Computed values

## ligand substitution in aqueous medium ([Pt(OH)₄(H₂O)₂] + C₃H₄O₄ ⇄ [Pt(C₃H₂O₄)(OH)₂(H₂O)₂] + 2 H₂O), ligand, in any protonation state: malonate
ωB97M-V/SMD//B3LYP-D4 with no outer waters results
remark: not checked against measurements, and ωB97M-V/SMD's mean absolute error on binding constants is 9.3 log units
log K at 25 °C: 9.4
standard free energy of reaction (ΔG°_r, 25 °C): -53.6 kJ mol⁻¹

## OH-terminated α-cristobalite SiO₂(101) bearing 4.9 single Si–OH groups per square nanometer, N atom (in C6H16HfN2O; bonded to 2 C and Hf; N-C 1.45 Å, N-Hf 2.05 Å) of the adsorbed product of the step O-Hf(NEtMe)3* + O → O-HfO(NEtMe)2* + NEtMe (earlier: Hf(NEtMe)4 binds at O-H and loses NEtMe as HNEtMe), surface coverage 0.61 nm⁻²
HSE06 ΔSCF on r2SCAN+rVV10 geometries results
remark: its lab check passed, but had no case like this; the product may have lower forms
N 1s BE (vs. E_vac of the adsorbate-free surface, one-point calibration to experiment): 403.50 eV

## Mn diffusion along the coincidence interface of Ru(0001) with β-Si3N4(0001), 25:3 supercell match, relative rotation 30°, with the strain (2.6% and 2.6%) applied to Si₃N₄
RPBE results
remark: the same calculation in r2SCAN missed its lab check; an idealized interface
E_a along [21̄1̄0], with any defect formation energy included: 2.93 eV
E_a along [011̄0], with any defect formation energy included: 2.93 eV
minimum activation energy over directions, referenced to bulk diffusion: -1.71 eV
activation enthalpy of s·δ·D_gb relative to volume diffusion, lowest-energy direction: -2.26 eV

## polar Pca2₁ phase of Hf₀.₅Zr₀.₅O₂ doped with C on 1.56% of anion sites and compensated by vacancies on 1.56% of O sites, σ = 0, single SQS configuration, Hf₁₆Zr₁₆CO₆₂
DFT-HSE06 results
average clamped static dielectric constant: 24.3
ε_11^S (static, a = long axis): 19.8
clamped static relative permittivity along b: 26.4
ε_c at fixed strain (static, polar axis): 26.8

## non-crystalline In-Ga oxide of metal composition In:Ga = 2:1, In atom (bonded to 6 O; 3.99 Å from the defect) at an O vacancy (charge 0; the missing O was bonded to 3 In and 1 Ga; nearest metals In at 2.0 Å, In at 2.1 Å, In at 2.1 Å, Ga at 2.3 Å and Ga at 4.0 Å)
DFT-r2SCAN results
remark: such values missed their lab check, which had only other elements; a learned potential made the glass; it may ionize in a larger cell
¹¹⁵In NQCC (C_Q): 204 MHz
asymmetry parameter η of the electric field gradient tensor: 0.33

## corundum-type Ga₂O₃, Ni in an interstitial position, q = +2, S = 2/2, without phonon–carrier scattering, n_def = 1×10²⁰ cm⁻³
r2SCAN + T-matrix and Boltzmann transport results
remark: this method missed its lab check on dopants that give free carriers; the defect's scattering is probably a little low; leaves out scattering by the defect's spin or reorientation
average rate of phonon scattering by defects at 1.5 THz: 4.0 ns⁻¹
average rate of phonon scattering by defects at 2 THz: 14 ns⁻¹
average rate of phonon scattering by defects at 3 THz: 110 ns⁻¹
average rate of phonon scattering by defects at 4 THz: 150 ns⁻¹
average rate of phonon scattering by defects at 6 THz: 130 ns⁻¹
average rate of phonon scattering by defects at 8 THz: 170 ns⁻¹

## an extra Be atom in amorphous Ru70Ta30, relaxed from the largest voids, mean over sites
PBEsol on r2SCAN geometries results
remark: the same calculation in r2SCAN missed its lab check; a learned potential made the glass; some hops end in hardly any well; single hops understate the barrier to diffusion
minimum single-hop barrier: 1.30 eV

## the reaction HCOOH* → CHOH* + O* on Mo(321) precovered with 1.8 acac per nm², 1.67 nm² cell, acac: acetylacetonate
r2SCAN+rVV10//rev-vdW-DF2 results
remark: the same calculation in rev-vdW-DF2 missed its lab check on clean surfaces' barriers; the layer has a lower arrangement that the search missed; the clean surface's cell may differ in width
ΔE_TS relative to the clean surface (gas-phase reference for both): 0.21 eV

## Si, Cl in an interstitial position, charge 0, spin 1/2, about C2 symmetry, nucleus: Si with 4 Si at 2.35 to 2.36 Å, 3.25 Å from the atom with the most spin, mean of 2 alike
r2SCAN on HSE06 geometries results
remark: the cell is far too small for this state; sensitive to the k-mesh
site spin magnetisation (Voronoi-cell integration): 0.011 electrons

## bare Ir(111), band of the C-C stretch of CH3 bonded to C (2 modes per cell) at the reacting site after the step ZnEt2 → ZnEt* + Et*, 1.0 nm² cell
rev-vdW-DF2 results
remark: such values missed their lab check in r2SCAN+rVV10; the product may have lower forms
intensity-weighted mean harmonic frequency: 986 cm⁻¹

## GaAs, Cl in an interstitial position, defect charge +1, conc. 1E20 cm-3, temp. 300 K, relaxation-time approx., w/o free-carrier scattering
HSE06 (partly with r2SCAN force constants) + T-matrix and Boltzmann transport results
remark: the same calculation in r2SCAN missed its lab check on dopants that give free carriers; the defect's scattering is probably a little low; from a small supercell, whose images affect the defect strongly; rough, as an atom is too loosely held to be harmonic
upper cutoff frequency for 50% of the cumulative phonon thermal conductivity: 1.6 THz
MFP at the 50% point of the phonon thermal conductivity accumulation function: 110 nm

## amorphous In-Zn oxide (In:Zn = 1:2), O atom (bonded to 3 In and 1 Zn; to 3 In without the defect; 2.61 Å from the defect) at interstitial H (charge -1; as a hydroxyl; nearest metals Zn at 2.4 Å, Zn at 2.5 Å, In at 2.9 Å, Zn at 3.0 Å and In at 3.1 Å)
LAK on r2SCAN geometries results
remark: such values missed their lab check; a learned potential made the glass; it may ionize in a larger cell; metals trap two of the electrons, and in HSE06 such forms are almost never as stable as charge +1; includes a lasting rearrangement of the glass; the sign means little, as η is near 1
¹⁷O quadrupole coupling C_Q (eQV_zz/h): -3.66 MHz

## amorphous Ga-Zn oxide (Ga:Zn = 5:1), O atom (bonded to 3 Ga and 1 Zn; 2.39 Å from the defect) at an O vacancy (charge 0; the missing O was bonded to 3 Ga; nearest metals Ga at 1.5 Å, Ga at 1.6 Å, Ga at 2.8 Å, Ga at 3.1 Å and Ga at 3.7 Å)
DFT-r2SCAN results
remark: such values missed their lab check; a learned potential made the glass
¹⁷O quadrupole coupling C_Q (eQV_zz/h): 4.79 MHz
asymmetry parameter η of the electric field gradient tensor: 0.44

## iodine loss from adsorbed SiClI (SiClI* → SiCl* + I*) on the Mo/Si-terminated (110) slab of tetragonal MoSi₂
rev-vdW-DF2 results
remark: this method missed its lab check; no saddle, as the path falls straight to the products
top of the proposed energy profile, referenced to the adsorbed reactant: 0.14 eV

## reaction Hf(CH3O)(MeCp)2(NH2)* → Hf(CH3O)(MeCp)2* + NH2* on Hf/N-terminated HfN(100)
harmonic transition-state theory on rev-vdW-DF2 results
remark: this method missed its lab check on barriers
log10 of the forward rate coefficient in s⁻¹ at 200 °C: 4.9
log10 of the forward rate coefficient in s⁻¹ at 300 °C: 6.3
log10 of the forward rate coefficient in s⁻¹ at 400 °C: 7.2
log₁₀(k_−1/s⁻¹), reverse step, per site with θ = 1 for each reacting adsorbate, T = 300 °C: 11.5

## an N dangling bond (backed by two Si) with added F near the interface of Si3N4 on Si(001), 4.1 Å into the amorphous Si3N4 from interface 2
HISS results
remark: one site in one model; shallow levels aren't counted; a lower structure may be missing
stable charge state throughout the Si band gap: 0.00 e

## InGaZnO₄ in the amorphous state, O atom (neighbours Ga at 1.84 Å (which has 4 O), In at 2.12 Å (5 O), In at 2.16 Å (5 O); 3.27 Å from the defect) at an O vacancy with one H 3.4 Å away (charge -1; as H on metal; the missing O was bonded to 3 In and 1 Ga; the metals nearest to the vacant site are Ga at 1.5 Å, Zn at 1.9 Å, Ga at 2.2 Å, Zn at 3.2 Å and Ga at 3.3 Å)
HSE06 on r2SCAN geometries results
remark: such values missed their lab check; a learned potential made the glass; metals trap two of the electrons, and in HSE06 such forms are almost never as stable as charge +1
¹⁷O quadrupole coupling C_Q (eQV_zz/h): 5.38 MHz
asymmetry parameter η of the electric field gradient tensor: 0.31

## substitutional Pd on the Ni site 3.8 Å below the Ni-terminated δ-Ni₂Si(100) surface, indices refer to a cell with b < a < c
rev-vdW-DF2 results
height of the palladium atom over the uppermost atoms of the pristine surface: -3.70 Å
off-centre displacement of the palladium atom: 0.07 Å
minimum Pd–Si interatomic distance: 2.37 Å
minimum Pd–Ni interatomic distance: 2.63 Å
Pd Bader charge: -0.76 e
maximum relaxation distance of any host atom: 0.14 Å

## polar o-Hf₀.₅Zr₀.₅O₂ co-doped on the cation sublattice with Sc (9.38%) and V (9.38%), σ = 0, single SQS configuration, Hf₁₃Zr₁₃Sc₃V₃O₆₄
DFT (LDA) results
remark: not checked against measurements
lattice parameter a: 5.197 Å
lattice constant b: 4.958 Å
c lattice parameter: 4.992 Å

## monoclinic HfO₂ (P2₁/c), complex formed by a Nb-on-Hf substitution and a N-on-O substitution, charge +1, spin 1/2, on the O site with 3 Hf at a mean 2.08 Å, about C1 symmetry, nucleus: O with 1 Nb at 1.92 Å and 2 Hf at 2.15 to 2.23 Å, 2.65 Å from the atom with the most spin
DFT-HSE06 results
remark: this charge is never the stable one
N_p↑ − N_p↓ in the atom's PAW sphere: 0.059 electrons

## layered hexagonal (held flat) GaN with Sr on 4.17% of the cation sites and Ti on 4.17% of the cation sites, stress-free, one quasi-random Ga44Sr2Ti2N48 cell
r2SCAN+rVV10 results
remark: not checked against measurements
relative energy (wurtzite phase = 0): 440.8 meV per formula unit

## InAlP₂ (P-4m2) doped with magnesium to 3.4×10²⁰ cm⁻³ (3.12% of the aluminum sites), chemically ordered alloy, periodic neutral impurities, r2SCAN lattice of the undoped host, spin-orbit coupling neglected
DFT-r2SCAN results
remark: not checked against measurements
folding-corrected band slope dE/dk at the Fermi surface relative to the undoped band's: 0.97
Fermi-surface spectral weight of the unfolded band: 90 %
fraction of the band's weight on magnesium at the Fermi surface: 0.3 %
projected weight of the undoped band on the atom to be replaced, at the Fermi surface: 0.2 %

## ferroelectric Pca2_1 ZrO₂(001) film sandwiched between V-terminated VN(111) electrodes under short-circuit conditions, t_FE = 8 cation layers, B1-VN strained to the FE lattice, abrupt monodomain model, P vs. cubic fluorite
spin-polarized r2SCAN+rVV10 on geometries relaxed without spin results
remark: the same calculation in r2SCAN+rVV10 missed its lab check; the electrode is strained by up to 5.0%; includes any change in the interface's bonding
electron barrier change ΔΦ_n upon polarization switching (away from the electrode minus toward it): -0.40 eV

## CoH(PF₃)₄(a) → Co(PF₃)₄(a) + H(a) on Si-terminated CoSi₂(111) predosed to a coverage of 4.7 I atoms/nm², slab area 1.49 × 10⁻¹⁴ cm² per cell
harmonic transition-state theory on rev-vdW-DF2 results
remark: this method missed its lab check on clean surfaces' barriers; may be too fast, as any rise to the separated fragments isn't counted
log10 of the forward rate coefficient in s⁻¹ at 200 °C: 5.3
log10 of the forward rate coefficient in s⁻¹ at 300 °C: 6.5
log10 of the forward rate coefficient in s⁻¹ at 400 °C: 7.4
log10 γ (reaction probability per gas-phase collision with the surface, no blocking by the layer, 300 °C): -7.4

## a C dangling bond (backed by three Si) near the interface of SiO2 on the polar faces of 4H-SiC, 0.8 Å into the 4H-SiC from interface 2, the C face, (000-1), of 4H-SiC against SiO2, total charge 0, reaction: C• + NH3 → C-NH2 + H
DFT-HSE06 results
remark: one path at one site in one model; not checked against measurements
E_TS − E_IS: 1.88 eV
E_a,rev: 0.82 eV
reaction energy, ΔE: 1.06 eV

## the gas-phase dissociative electron attachment e⁻ + Mn(EtCp)(OH) → Mn(EtCp) + OH⁻
B2GP-PLYP-D3(BJ)//ωB97X-D3(BJ) results
remark: not checked against measurements
thermochemical threshold at 0 K: 2.43 eV

## the aqueous oxidation of the Si-H bond of Si(SiH3)3-H (a cluster model of silicon) by H2O2, 6 further explicit waters, etchant at 1 mol/L, one-step oxidation
r2SCAN-D4/SMD//B3LYP-D4 results
remark: this method missed its lab check; the change with temperature is unreliable
log10(k_Eyring/s⁻¹) per bond at 80 °C with 1 mol/L etchant: -3.9

## transition state for diffusion of C into the Si/Ti-terminated C54-TiSi2(131) surface, axes a < b < c, 1.4 C atoms/nm², between its most stable site on the surface and that up to 2.15 Å deep
rev-vdW-DF2 results
remark: the highest saddle may be that of a move along the surface; rough, as the saddle is mainly a motion of other atoms; the saddle leads to a state with a displaced host atom
C vib. freq. (fixed host, lower of 2 modes ⊥ to path): 421 cm⁻¹
frequency ν of the stiffer of the two C vibrations perpendicular to the diffusion path, host held fixed: 668 cm⁻¹

## non-crystalline In-Ga oxide of metal composition In:Ga = 1:2, O atom (bonded to 2 In and 1 Ga; 2.75 Å from the defect) at an O vacancy holding two H (charge 0; as two H on metals; the missing O was bonded to 2 In and 1 Ga; nearest metals Ga at 1.9 Å, Ga at 2.7 Å, In at 2.9 Å, Ga at 3.2 Å and In at 3.3 Å)
DFT-r2SCAN results
remark: such values missed their lab check; a learned potential made the glass
¹⁷O quadrupole coupling C_Q (eQV_zz/h): 5.90 MHz
asymmetry parameter η of the electric field gradient tensor: 0.26

## InAlP₂ (P4̄m2), B in an interstitial position
r2SCAN with HSE06 band edges results
remark: a lower state may be missing; a further charge may be stable
most positive stable charge: 3 e

## In on the P site near the interface of Al₂O₃ on In-terminated InP(001), 4.7 Å into the InP from interface 2, the lower cation-terminated (001) face of InP against Al2O3, at a site bonded to 4 In
DFT-HSE06 results
remark: one site in one model
net spin magnetic moment in charge state -2: 0.00 Bohr magnetons
shortest bond length of the In atom, to In, charge state -2: 2.643 Å
q_IAO(In), charge state -2: -0.41 e

## third transition state in the aqueous cleavage of the Si-O bond of Si-OH at a corner of the cage Si4O6, whose other corners bear H (a cluster model of SiO2) by water (helped by H3PO4), 3 further explicit waters, etchant at 1 mol/L, associative path; at this point: 2 H transfers
ωB97M-V/SMD//B3LYP-D4 results
Wiberg bond index of the Si–O bond to the leaving group: 0.51
intrinsic atomic orbital (IAO) charge on the Si center: 1.87 e
net atomic charge of the leaving O from IAO population analysis: -0.78 e